Computed values

Compound & Space group & System & Method & Remark & Result \\
\hline
AsCu3SSe3 & R3m, #160 & 1 GPa & DFT-r2SCAN & - & change in cell volume -1.361 % \\
B2BrClO6Sr4 & P3m1, #156 & - & MACE-MPA-0+D3(BJ) (machine-learned potential) & - & bulk modulus B 61 GPa \\
Al4Nb2Sc & I4/mmm, #139 & in the ScW2Al4 lattice & DFT-PBEsol & - & N(E) within ~0.2 eV of E_F 0.483 states/eV per atom \\
AlMg2Pd & P63/mmc, #194 & - & DFT-r2SCAN & - & E_form -0.5 eV per atom \\
Al3GaP3Sb & Cm, #8 & - & GFN1-xTB (tight binding) & without LO-TO splitting & ω_max(Γ) 403 cm^-1 \\
Al2Ga2N3P & P3m1, #156 & +2.4% strain applied along the [1-100] axis & DFT-HSE06 & - & N(E) within ~0.2 eV of E_F 0.024 states/eV per atom \\
NiSiSr & P4/nmm, #129 & - & HISS & - & volume per atom 24 Å³/atom \\
CsNa2P & Pmmn, #59 & - & DFT-PBEsol & - & m_e* 0.12 mₑ \\
Ag2TlPO4 & I-42m & - & SevenNet-l3i5+D3(BJ) (machine-learned potential) & - & volume per atom 15 Å³/atom \\
AgCu4Y & F-43m, #216 & - & GAM & - & E_form -0.1 eV per atom \\
VPd3Cu2 & P4/mmm & - & DFT-r2SCAN & - & N(E) within ~0.2 eV of E_F 0.752 states/eV per atom; direction-averaged Drude plasma frequency 5.197 eV; bare in-plane plasma frequency ω_p,ab 5.619 eV; c-axis Drude plasma frequency 4.228 eV; directionally averaged resistivity–mean free path product 8.408 10⁻¹⁶ Ω m²; ρλ perpendicular to the c-axis 6.937 10⁻¹⁶ Ω m² \\
HIOSr & P63mc, #186 & - & r²SCAN+D4 & - & harmonic mean of the directional hole effective masses 0.879 mₑ \\
MgGeAs2 & I-42d & - & PET-OMat-S+D3(BJ) (machine-learned potential) & - & E_form -0.2 eV per atom \\
GeSi7VW3 & P4mm, #99 & - & DFT-PBEsol & - & N(E) within ~0.4 eV of E_F 0.233 states/eV per atom; G_VRH 179.3 GPa; VRH Young's modulus 420.5 GPa; C11 378.7 GPa; C12 146.8 GPa; C13 95.62 GPa \\
ClNaPbSe & R3m, #160 & - & DFT-r2SCAN & - & crystal density 5.239 g/cc; average nearest-neighbour interatomic distance 2.855 Å; unit cell dimension a 4.207 Å; c 21.38 Å; mean bond length between the Pb site and its 6 nearest neighbours 3.094 Å \\
TiV & Imma, #74 & - & LAK & - & N(E) within ~0.2 eV of E_F 1.444 states/eV per atom; average Fermi velocity 2.236 10⁵ m/s \\